Computed values

According to HSE06+D3(BJ), a V_{I}^0 center (site 1 of 3) in BrH2I3Y2 (P3m1) (32-atom supercell, referenced to the pure elements) (remark: doubtful: it includes the strain energy of another functional's geometry) has a defect formation energy of 3.9 eV.
According to PET-OMat-S (machine-learned potential), a V_{In}^0 center (site 1 of 2) in CdGeIn2O6 (R3) (40-atom supercell, referenced to the pure elements) has a defect formation energy of 7.6 eV.
According to GAM, a neutral Ge vacancy (site 5 of 5) in Ge13Si (R3) (42-atom cell, Si-rich) (remark: doubtful: it includes the strain energy of another functional's geometry) has a defect formation energy of 2.3 eV.
At the TM level, a Sb_{i}^0 center in GaSb2Ti3Zr3 (P-62m) (27-atom supercell, referenced to the pure elements) (remark: doubtful: it includes the strain energy of another functional's geometry) shows a defect formation energy of 2.8 eV.
According to r2SCAN+SOC, a neutral Mg-on-Pd antisite (site 3 of 4) in Mg2Pd9In (P4/mmm) (24-atom cell, from the pure elements) (remark: doubtful: it includes the strain energy of another functional's geometry) has a defect formation energy of -0.9 eV.
According to r2SCAN, a Sn_{Au}^0 center (5-fold site) in Au3Ba2GeSn4 (P-4m2) (30-atom supercell, referenced to the pure elements) has a defect formation energy of 0.9 eV.
According to r2SCAN+D4, a V_{Cd}^0 center (site 1 of 4) in Cd4SeTe6Zn3 (R3m) (42-atom supercell, referenced to the pure elements) has a defect formation energy of 2.6 eV.
According to r2SCAN+SOC, a Rh_{In}^0 center in In4Pd2Rh (I4/mmm) (28-atom supercell, referenced to the pure elements) (remark: doubtful: it includes the strain energy of another functional's geometry) has a defect formation energy of 0.7 eV.
At the HSE06 level, a V_{Sr}^0 center in Sb2Se4Sr (Fdd2) (28-atom supercell, referenced to the pure elements) (remark: doubtful: it includes the strain energy of another functional's geometry) shows a defect formation energy of 5.3 eV.
At the r2SCAN level, a Ga_{In}^0 center (site 1 of 3) in ordered In0.6Ga0.4P0.8Sb0.2 (P1) (40-atom supercell, referenced to the pure elements) shows a defect formation energy of -0.1 eV.
At the r2SCAN+SOC level, an Al_{i}^0 center in AlHfPt5 (P4/mmm) (28-atom supercell, referenced to the pure elements) (remark: doubtful: it includes the strain energy of another functional's geometry) shows a defect formation energy of -2.3 eV.
At the r2SCAN level, a V_{N}^0 center (next to 3 Nb and 3 Zr) in HfN3NbZr (P-6m2) (48-atom supercell, referenced to the pure elements) shows a defect formation energy of 3.5 eV.
According to r2SCAN, a Rh_{Co}^0 center (next to 6 Co, 4 Pt and 2 Rh) in Co5Pt2Rh (I4/mmm) (32-atom supercell, referenced to the pure elements) has a defect formation energy of 0.3 eV.
According to r2SCAN, a V_{Pt}^0 center (site 2 of 5) in Mg3Pt12W (P4/mmm) (32-atom supercell, referenced to the pure elements) has a defect formation energy of 1.6 eV.
According to r2SCAN+D3(BJ)-ATM, a V_{Zr}^0 center in Ir3MoZr4 (I4/mmm) (32-atom supercell, referenced to the pure elements) (remark: doubtful) has a defect formation energy of 4.0 eV.
At the r2SCAN level, an As_{Co}^0 center in As2CoLa (P4/nmm) (32-atom supercell, referenced to the pure elements) shows a defect formation energy of 1.7 eV.
According to r2SCAN+rVV10, a neutral Cu interstitial in CuCo2Te4 (I41/amd) (28-atom cell, from the pure elements) has a defect formation energy of 0.9 eV.
At the PBEsol level, a V_{Ge}^0 center (site 5 of 5) in ordered Sn0.125Ge0.875 (C2/m) (32-atom supercell, Ge-rich conditions) (remark: doubtful: a label or description may not fit the structure that was computed) shows a defect formation energy of 1.7 eV.
According to MS2, a Hf_{Ti}^0 center in ordered Hf0.5Ti0.5Mn2 (F-43m) (24-atom supercell, referenced to the pure elements) (remark: doubtful: it includes the strain energy of another functional's geometry) has a defect formation energy of -0.1 eV.
According to PBEsol, a V_{O}^0 center (site 2 of 4) in B2Ba2ClO6Y (P21/m) (48-atom supercell, referenced to the pure elements) has a defect formation energy of 6.3 eV.
According to LDA, a neutral Al interstitial in Ga3Al3PAs5 (Pm) (24-atom cell, from the pure elements) (remark: doubtful: it includes the strain energy of another functional's geometry) has a defect formation energy of 2.2 eV.
According to PBEsol, an Au_{Sc}^0 center in Au2MgScSi2 (P-6m2) (24-atom supercell, referenced to the pure elements) has a defect formation energy of 3.3 eV.
According to r2SCAN+D3(BJ)-ATM, a V_{Zr}^0 center (site 1 of 2) in Se2Zr (P63/mmc) (36-atom supercell, Se-rich conditions) (remark: doubtful: it includes the strain energy of another functional's geometry) has a defect formation energy of 2.4 eV.
At the PBEsol level, a H_{i}^0 center in CuInSn (R-3m) (24-atom supercell, referenced to the pure elements) shows a defect formation energy of 0.7 eV.